Simulation summary

| crystal | symmetry | system | theory | remark | formation energy [eV/atom] |
|---|---|---|---|---|---|
| Cu6Pb | R-3m | - | AM05 | doubtful: it includes the strain energy of another functional's geometry | 0.16 |
| V3MnGa2C2 | P-3m1 | P-3m1 order with 0% unlike pairs | DFT-r2SCAN | - | -0.51 |
| CdIn2SiO6 | R3 | R3 order with 38% unlike pairs | DFT-r2SCAN | - | -1.95 |
| CaScIn6 | P4/mmm | - | DFT-r2SCAN | - | -0.40 |
| Ba3Au2P4 | #12 | - | PET-OMat-S (machine-learned potential) | - | -0.82 |
| Mg2BiI | P4/mmm | - | WC | - | -0.59 |
| C10H8N2 | P21/c | - | DFT (LDA) | - | 0.10 |
| BaSrTl4O4 | #10 | - | rVV10 | - | -1.58 |